Simulation summary

With r2SCAN+rVV10, we obtain for a free-standing (001) film of 6 cation layers cut from polar orthorhombic (Pca21) Hf0.5Zr0.5O2 (polar axis c, Hf and Zr in alternate planes, with 1 × (O replaced by NH) on each face per 26 Å² cell, faces named by its polarization as cut) (remark: not checked against measurements; the film left that phase as it relaxed, and what it became depends on the search) a percent change in the distance between cation planes 1 and 2 with respect to the bulk (counting from the positively polarized surface) of 4.1 %, a percent change in the distance between cation planes 2 and 3 with respect to the bulk (counting from the positively polarized surface) of 4.7 %, a percent change in the distance between cation planes 3 and 4 with respect to the bulk (counting from the positively polarized surface) of 3.8 %, a percent change in the distance between cation planes 4 and 5 with respect to the bulk (counting from the positively polarized surface) of 4.6 % and a percent change in the distance between cation planes 5 and 6 with respect to the bulk (counting from the positively polarized surface) of 3.6 %.
With r2SCAN+rVV10, we obtain for a free-standing (001) slab of polar orthorhombic (Pca21) HfO2 with 6 cation layers (c as the polar axis, biaxial strain of -3%, no adsorbates, positive and negative faces defined by the unrelaxed slab's polarization) (remark: this method missed its lab check; the film left that phase as it relaxed, and what it became depends on the search) a percent change in the distance between cation planes 1 and 2 with respect to the bulk (counting from the positively polarized surface) of 3.8 %, a percent change in the distance between cation planes 2 and 3 with respect to the bulk (counting from the positively polarized surface) of 2.5 %, a percent change in the distance between cation planes 3 and 4 with respect to the bulk (counting from the positively polarized surface) of 2.3 %, a percent change in the distance between cation planes 4 and 5 with respect to the bulk (counting from the positively polarized surface) of 3.0 % and a percent change in the distance between cation planes 5 and 6 with respect to the bulk (counting from the positively polarized surface) of 4.1 %.
With r2SCAN+rVV10, we obtain for an unsupported 6-cation-layer ZrO2 (-111) slab cleaved from the monoclinic P21/c phase (2 H2O(ads) per side per cell, cell area 44 Å²) (remark: not checked against measurements) a surface relaxation of the metal-layer spacing d_1,2 compared with the bulk crystal (first layer outermost, mean of both surfaces) of 0.2 %, a surface relaxation of the metal-layer spacing d_2,3 compared with the bulk crystal (first layer outermost, mean of both surfaces) of 0.3 % and a surface relaxation of the metal-layer spacing d_3,4 compared with the bulk crystal (first layer outermost, mean of both surfaces) of 0.3 %.